Q: What does PET-OMat-S (machine-learned potential) give for Al2InScN4 in No. 12?
A: The bulk modulus is 199 GPa.

Task: estimate the PBEsol result for MnPrSi (100) in No. 129 (3.9 Å thin film).
Answer: surface energy 1.68 J/m2

Task: estimate the HSE06 result for Ni2Nb5MnTa4 in No. 12.
Answer: formation energy 0.19 eV/atom

Task: estimate the PBEsol result for a neutral Co vacancy (site 2 of 5) in FeCo14Ge in P4/mmm (32-atom cell).
Answer: mean outward shift of the defect site's first shell of neighbours -0.031 Å and largest shift of a host atom 0.034 Å

Q: What does r2SCAN give for a neutral vacant arsenic site (VAs) in Sc4SiAsS2 in No. 10 (supercell of 32 atoms)?
A: The density of states within about 0.4 eV of the Fermi level is 0.325 states/eV per atom.

Task: estimate the MGGAC result for tetragonal AgCsCl2 (100) (5.0 Å thin film).
Answer: electron affinity 2.29 eV

Q: What does PBEsol give for Ni2Co in No. 71?
A: The density of states within about 0.4 eV of the Fermi level is 1.144 states/eV per atom, the spin polarisation near the Fermi level is -63.45 % and the largest spin moment on one atom is 1.728 μB.

Q: What does LDA give for a neutral vacant indium site (VIn) (site 2 of 2) in Ga2In3N5 in No. 44 (30-atom cell, chemical potentials of the pure elements) (remark: doubtful: it includes the strain energy of another functional's geometry)?
A: The formation energy is 6.49 eV.

Task: estimate the r2SCAN+rVV10 result for a cadmium atom occupying a silver lattice site (CdAg) (13-fold site) in Cu3Ag2 in No. 129 (on 1 of 16 sublattice sites).
Answer: substitution energy -0.25 eV

Task: estimate the r2SCAN result for Rh4CoRuMoTa in No. 38.
Answer: mean distance from Rh to its 12 nearest neighbours 2.694 Å

Task: estimate the PBEsol result for a neutral B vacancy in Ba3Rh7B2 in C2/m (36-atom cell).
Answer: density of states within about 0.4 eV of the Fermi level 0.972 states/eV per atom

Task: estimate the rVV10 result for P substituting for Te (site 1 of 4) in In7GaTe4Se4 in Pm (1 in 8).
Answer: substitution energy 0.96 eV

Task: estimate the r2SCAN result for AgCu in R-3m.
Answer: formation energy 0.14 eV/atom

Q: What does EAM (force field) give for Ni6PdCo3 in No. 11?
A: The shear modulus (Hill average) is 66.46 GPa, the Young's modulus (Hill average) is 176.4 GPa, the Poisson's ratio (Hill average) is 0.328, the longitudinal speed of sound in a polycrystal is 5.297 km/s, the transverse speed of sound in a polycrystal is 2.683 km/s and the elastic Debye temperature is 397.5 K.

Q: What does vdW-DF-cx give for Zn2RuZr3 (10-10) in No. 164 (15.9 Å thin film) (remark: doubtful: it includes the strain energy of another functional's geometry)?
A: The surface energy is 2.20 J/m2.

Q: What does r2SCAN+SOC give for PdY2Ge in No. 11 (remark: doubtful: it includes the strain energy of another functional's geometry)?
A: The formation energy is -1.00 eV/atom.

Q: What does vdW-DF-cx+U give for Zn2Cd3Te3Se2 in No. 8?
A: The hole mass (harmonic mean over directions) is 0.154 m_e.

Task: estimate the HISS result for a neutral vacant gold site (VAu) (site 3 of 3) in Ga3InAu4La2 in No. 115 (supercell of 30 atoms).
Answer: density of states within about 0.4 eV of the Fermi level 0.432 states/eV per atom

Task: estimate the r2SCAN result for an indium atom occupying a silver lattice site (InAg) in AgPt4La in No. 216 (on 1 of 8 sublattice sites).
Answer: substitution energy -0.90 eV

Task: estimate the PBEsol result for Ti4Mg2CN (11-20) in No. 164 (4.6 Å thin film).
Answer: surface energy 2.11 J/m2

Task: estimate the LDA result for a sulfur atom occupying a bromine lattice site (SBr) (4-fold site) in Ag2CsBr3 in No. 63 (on 1 of 12 sublattice sites) (remark: doubtful: it includes the strain energy of another functional's geometry).
Answer: substitution energy 1.51 eV

Q: What does PBEsol give for rock-salt PbTe (110) in No. 225 (11.4 Å thin film)?
A: The electron affinity is 4.30 eV.
Experimentally, PbTe (cubic, Fm-3m) has an electron affinity of 4.6 eV (298 K).

Task: estimate the TM result for L12 AgCu3 in Pm-3m (remark: doubtful).
Answer: mean Fermi velocity 8.456 10⁵ m/s

Task: estimate the r2SCAN result for TiCuCsSe3 in No. 11.
Answer: median energy of the optical transitions 3.106 eV

Q: What does HSE06 give for Pt2Fe2Zr4SbAs3 in No. 5?
A: The volume is 18.3 Å³/atom.

Q: What does r2SCAN give for ScBi3O6 in No. 148?
A: The onset of strong absorption (10 per μm) is 3.394 eV, the reflectance at 589 nm is 19.01 %, the refractive index at 589 nm is 2.546, the extinction coefficient at 589 nm is 0.000, the refractive index at 193 nm is 2.096 and the extinction coefficient at 193 nm is 1.620.

Task: estimate the r2SCAN result for a manganese atom occupying a cobalt lattice site (MnCo) (14-fold site) in Co4ZrHf5 in No. 123 (on 1 of 16 sublattice sites).
Answer: density of states within about 0.4 eV of the Fermi level 0.605 states/eV per atom, spin polarisation near the Fermi level 29.67 % and largest spin moment on one atom 1.316 μB

Task: estimate the SevenNet-0 (machine-learned potential) result for NiPd4 (101) in No. 139 (8.1 Å thin film).
Answer: surface energy 1.56 J/m2

Q: What does EAM (force field) give for Au8Ni in No. 139?
A: The elastic constant C44 is 48.66 GPa, the Poisson's ratio (Hill average) is 0.410, the longitudinal speed of sound in a polycrystal is 3.389 km/s, the transverse speed of sound in a polycrystal is 1.326 km/s and the elastic Debye temperature is 176.2 K.

Task: estimate the PBEsol result for the (010) surface of K3BiO4 in P-1 (12.3 Å film).
Answer: mean distance to the nearest neighbour 2.242 Å, distance between the film's outermost nuclei 11.28 Å and shortest distance between two atoms 2.004 Å

Q: What does r2SCAN give for TiRuPtAl in P4mm?
A: The density of states within about 0.2 eV of the Fermi level is 0.452 states/eV per atom and the mean Fermi velocity is 3.639 10⁵ m/s.

Q: What does PBEsol give for Sn2Au3Mg8 in No. 65?
A: The lowest optical phonon at the zone centre (negative if imaginary) is 44.02 cm⁻¹.